{"compound": "ClF6Na", "space_group": "#148", "method": "PBEsol+D3", "cell volume per atom [Å³ per atom]": 12}
{"compound": "intermetallic Pt6NiBi", "space_group": "#123", "method": "PET-OMat-S (machine-learned potential)", "lowest zone-center optical phonon frequency (negative if imaginary) [1/cm]": 30.11}
{"compound": "vanadium cobalt iridium silicide V2CoIrSi2", "space_group": "#115", "method": "SevenNet-0 (machine-learned potential)", "B0 [GPa]": 182}
{"compound": "YGe3", "space_group": "I4/mmm", "method": "MACE-MPA-0 (machine-learned potential)", "remark": "without LO-TO splitting", "maximum zone-center phonon frequency (no LO-TO splitting) [1/cm]": 170}
{"compound": "delta-Al3Pd2", "space_group": "#164", "system": "+2% strain applied along the [1-100] axis", "method": "MEAM (force field)", "cell volume per atom [Å³ per atom]": 15}
{"compound": "Sc2Y2GaN5", "space_group": "R-3m", "method": "DFT (PBEsol)", "formation energy from the elements [eV/atom]": -1.5}
{"compound": "P3SSc4", "space_group": "#65", "method": "BEEF-vdW", "near-Fermi-level density of states (DOS, window half-width ≈ 0.2 eV) [states/eV per atom]": 0.233}
{"compound": "Nb4S7Te", "space_group": "#156", "system": "under +3.38% shear between [11-20] and [0001]", "method": "SCAN+rVV10", "computed bandgap [eV]": 0.0}